DFT results

Q: What does MS2 give for LuN (space group Fm-3m)?
A: The formation energy is -1.85 eV/atom.
Measurements on it find a formation enthalpy of -339 kJ/mol, or -1.76 eV/atom (rock salt).

Task: estimate the r²SCAN+D3 result for antifluorite Mg2Ge (space group #225).
Answer: electronic permittivity 12.8
Experimentally, it has an electronic permittivity of 13.9.

Q: What does vdW-DF3-opt2 give for o-LiBH4?
A: The volume is 8.2 Å³/atom.

Task: estimate the RPBE result for Ag3PO4 (space group P-43n).
Answer: formation energy -0.96 eV/atom
In the lab, it shows a formation enthalpy of -990 kJ/mol, or -1.28 eV/atom (cubic, 298 K).